Computed values

Q: What does ωB97M-V//ωB97X-D3(BJ) give for gaseous BiF2 (name: bismuth difluoride)?
A: The Bi 6p share of the orbital emptied by vertical ionization is 86 %, the F 2p share of the orbital emptied by vertical ionization is 10 % and the root-mean-square radius of the orbital emptied by vertical ionization is 1.7 Å.